When bulk InSe (rhombohedral, R3m) is measured, the smallest direct gap is 1.35 eV. At the HSE06@PBE level, a 2D sheet of γ-InSe (2 monolayers) shows a calculated smallest direct gap of 1.736 eV.
According to DFT-PBEsol, a B dopant on a Ge site (B_Ge) (site 5 of 6) in ordered Ge1.5Si1.5C (space group Pmm2) (B doping level: 16.7%) (remark: doubtful: the average over energy may be far from the value at the Fermi level itself, and can even change the other way) has a density of states within about 0.4 eV of the Fermi level of 0.160 states/eV per atom.
At the PET-OMat-S (machine-learned potential) level, CGe4PbSi3Sn (space group Cm) shows a volume of 22 Å³ per atom.
According to r2SCAN+rVV10, 1T-NbS2 (biaxially strained by +1% in the (0001) plane) has a density of states within about 0.4 eV of the Fermi level of 0.497 states/eV per atom.